Calculated properties

Within r²SCAN, LaZrTa3O11 (C2, monoclinic) is found to have an electron mass (along [101]) of 3.8 m_e, an electron mass (at 25° from a) of 6.9 m_e and an electron mass (along b) of 20 m_e.
Within r2SCAN+rVV10, RbVSe2 (Fddd, orthorhombic) is found to have an electron mass (along b) of 3.5 m_e, an electron mass (along a) of 8.7 m_e and an electron mass (along c) of 41 m_e.
Within r²SCAN, TaVRu2Sb2 (Pm, monoclinic) is found to have an electron mass (normal to the ab plane) of 0.48 m_e, an electron mass (along b) of 0.59 m_e and an electron mass (along a) of 0.61 m_e.
Within r²SCAN, K2Pd(NO3)4 (P21/c) is found to have an electron mass (normal to the bc plane) of 23 m_e and an electron mass (along c) of 37 m_e.
BaYSe2F (P4/mmm, tetragonal) was studied in r2SCAN+rVV10, where its electron mass (in the ab plane) equals 0.26 m_e and its electron mass (along c) equals 1.7 m_e.
ordered K0.5Na2.5Bi (P3m1, trigonal) was studied in r2SCAN+rVV10, where its electron mass (in the ab plane) equals 0.056 m_e and its electron mass (along c) equals 0.087 m_e.
chromium tetrafluoride (CrF4) (I41md, tetragonal) was studied in r2SCAN+U, where its electron mass (in the ab plane) equals 6.7 m_e.
Tl4HgF4 (I4/m, tetragonal) was studied in r2SCAN+rVV10, where its electron mass (in the ab plane) equals 0.33 m_e and its electron mass (along c) equals 0.44 m_e.
Within r2SCAN+rVV10, Tl3OsBr7 (P1) is found to have an electron mass (at 10° from a) of 1.5 m_e, an electron mass (at 4° from [01−1]) of 8.1 m_e and an electron mass (at 14° from [1−1−1]) of 13 m_e.
Within r²SCAN, BaCa2Si3O9 (P-1) is found to have an electron mass (at 20° from b) of 0.44 m_e, an electron mass (at 29° from c) of 0.47 m_e and an electron mass (at 19° from the normal to the bc plane) of 0.48 m_e.
InAsO4·H2O (P-1, triclinic) was studied in r²SCAN, where its electron mass (at 24° from [01−1]) equals 0.34 m_e, its electron mass (at 16° from [1−1−1]) equals 0.39 m_e and its electron mass (at 13° from [111]) equals 0.43 m_e.
Within r²SCAN, SrTmSi4N7 (P63mc, hexagonal) is found to have an electron mass (in the ab plane) of 0.45 m_e and an electron mass (along c) of 0.64 m_e.
RbK2AmV2O8 (P-3m1, trigonal) was studied in r²SCAN, where its electron mass (in the ab plane) equals 16 m_e.
Within r²SCAN, CsPuTaO6 (Imma, orthorhombic) is found to have an electron mass (along c) of 2.1 m_e, an electron mass (along a) of 3.7 m_e and an electron mass (along b) of 11 m_e.
Within r²SCAN, BaZn2(PO4)2 (R-3, rhombohedral) is found to have an electron mass (in the ab plane) of 0.44 m_e and an electron mass (along c) of 0.60 m_e.
Li2AgNiF6 (P1, triclinic) was studied in r2SCAN+U, where its electron mass (at 4° from c) equals 1.7 m_e and its electron mass (at 12° from a) equals 5.1 m_e.
Ca2VWO6 (I4/m, tetragonal) was studied in r2SCAN+U, where its electron mass (in the ab plane) equals 2.8 m_e.
C12H12BBrCdN8 (P4/n, tetragonal) was studied in r2SCAN+rVV10, where its electron mass (in the ab plane) equals 2.5 m_e and its electron mass (along c) equals 3.7 m_e.
monoclinic cesium bisulfate was studied in r²SCAN, where its electron mass (at 20° from [101]) equals 0.49 m_e, its electron mass (along b) equals 0.50 m_e and its electron mass (along [10−1]) equals 0.52 m_e.
CsK2TlI4 (P2/m, monoclinic) was studied in r2SCAN+rVV10, where its electron mass (along b) equals 0.40 m_e, its electron mass (at 6° from c) equals 0.57 m_e and its electron mass (at 6° from the normal to the bc plane) equals 1.9 m_e.
Na2LaAcSe4 (P2/m, monoclinic) was studied in r2SCAN+rVV10, where its electron mass (at 4° from [10−1]) equals 0.53 m_e, its electron mass (along b) equals 0.67 m_e and its electron mass (at 7° from [101]) equals 0.70 m_e.
Within r²SCAN, Mg3MoO6 (R3) is found to have an electron mass (in the ab plane) of 2.2 m_e and an electron mass (along c) of 8.4 m_e.
MgVF4 (Cmmm, orthorhombic) was studied in r2SCAN+U, where its electron mass (along c) equals 0.53 m_e, its electron mass (along a) equals 0.55 m_e and its electron mass (along b) equals 0.58 m_e.
CuBe2GaS4 (I-42m, tetragonal) was studied in r²SCAN, where its electron mass (in the ab plane) equals 0.65 m_e and its electron mass (along c) equals 0.60 m_e.
Within r2SCAN+rVV10, TlSbP2Se6 (P21, monoclinic) is found to have an electron mass (at 11° from [10−1]) of 0.61 m_e, an electron mass (at 10° from [101]) of 1.4 m_e and an electron mass (along b) of 2.3 m_e.
Cs3Li2NpBr9 (P-3m1, trigonal) was studied in r2SCAN+rVV10, where its electron mass (in the ab plane) equals 6.2 m_e.
Within r2SCAN+rVV10, C18H14AuCl2PS (P-1, triclinic) is found to have an electron mass (at 15° from [10−1]) of 8.6 m_e, an electron mass (at 9° from b) of 19 m_e and an electron mass (at 20° from the normal to the bc plane) of 43 m_e.
Within r2SCAN+rVV10, RbHgSbSe3 (P21/c, monoclinic) is found to have an electron mass (at 2° from c) of 0.23 m_e, an electron mass (along b) of 0.28 m_e and an electron mass (at 2° from the normal to the bc plane) of 0.79 m_e.
Within r²SCAN, Rb3Ag2SrF9 (C2/m, monoclinic) is found to have an electron mass (at 13° from the normal to the bc plane) of 2.1 m_e, an electron mass (along b) of 6.9 m_e and an electron mass (at 13° from c) of 14 m_e.
BaZnF6 (R-3m, rhombohedral) was studied in r²SCAN, where its electron mass (in the ab plane) equals 7.8 m_e.
NaPb2CrCl8 (P2/m, monoclinic) was studied in r2SCAN+U+rVV10, where its electron mass (along c) equals 2.5 m_e, its electron mass (along b) equals 9.5 m_e and its electron mass (normal to the bc plane) equals 46 m_e.
CuAlP2S6 (R3, rhombohedral) was studied in r2SCAN+rVV10, where its electron mass (in the ab plane) equals 0.26 m_e and its electron mass (along c) equals 1.7 m_e.